Computed values

trigonal Nb6CN2 in #164, neutral carbon-site vacancy (V_C), simulation box of 36 atoms by DFT (PBEsol) → mean radial displacement of the defect's first coordination shell (positive outward) 0.028 Å, greatest distance moved by any host atom 0.029 Å